Simulation summary

Calculations on ordered Ga0.4Al0.6P0.6As0.4 (R3m) (uniaxial [0001] strain of +1.5%) with DFT (PBE) yield a calculated minimum direct band gap of 1.142 eV.
Calculations on Pb2ZrTiO6 (P4mm) (-1% uniaxial strain along [110]) with DFT (PBE) yield an a-axis lattice constant of 5.633 Å, a length of lattice vector c of 4.507 Å, a density of 7.542 g/cm^3, a mean NN distance of 2.037 Å, a distance from zirconium to the furthest atom in its first coordination sphere of 2.103 Å and a mean strain normal to the load axis of 0.667 %.
Calculations on zinc-blende MgSe (F-43m) with DFT (PBEsol) yield a heat of formation of -1.21 eV atom⁻¹. In the lab, MgSe (NaCl type (B1), Fm-3m) shows a formation enthalpy of -272 kJ/mol (298 K).
With PET-MAD-S 1.6 (machine-learned potential), we obtain for HfZr4C2N3 (Cm) an atomic volume of 12.4 Å³/atom.
Calculations on rutile TiO2 (P42/mnm) with DFT (PBE) yield a stiffness matrix element C33 of 471.4 GPa, a stiffness matrix element C44 of 114.8 GPa and a Hill-averaged Poisson ratio of 0.276. In the lab, TiO2 (P42/mnm) shows a C33 of 484 GPa (rutile, single crystal, 298 K, adiabatic), a C44 of 124 GPa (rutile, 298 K) and a Poisson's ratio of 0.27 (rutile).
Calculations on Zn4InScO7 (P63/mmc) with SevenNet-0 (machine-learned potential) yield an atomic volume of 12.8 Å³/atom.
Calculations on NbWSe3Te (P3m1) (-1% uniaxial strain along [1-100]) with rev-vdW-DF2 yield an atomic volume of 22.2 Å³/atom.
With r²SCAN0, we obtain for NaBaTiBiO6 (F-43m) a calculated band gap E_g of 3.18 eV.
Calculations on CuAu-type NaBi (external pressure of 0.5 GPa) with r2SCAN meta-GGA yield an atomic volume of 27.9 Å³/atom.
With DFT (PBE), we obtain for VWN2 (Pmm2) (uniaxial [001] strain of -0.8%) an electronic DOS in a window of about ±0.2 eV centered on the Fermi energy of 0.486 states/eV per atom, an average electron speed at the Fermi level of 3.834 10⁵ m/s, a strain energy of 1.176 meV atom⁻¹ and a uniaxial tensile stress (negative in compression) of -4.668 GPa.
With DFT (PBE), we obtain for ReCoSi2 (P21) an electronic DOS in a window of about ±0.2 eV centered on the Fermi energy of 0.412 states/eV per atom.
Calculations on TiMnN (I-4m2) with r2SCAN meta-GGA yield an electronic DOS in a window of about ±0.2 eV centered on the Fermi energy of 0.478 states/eV per atom, an electron spin polarization in an energy window around E_F of -8.87 % and a maximum local spin moment of 3.423 μ_B.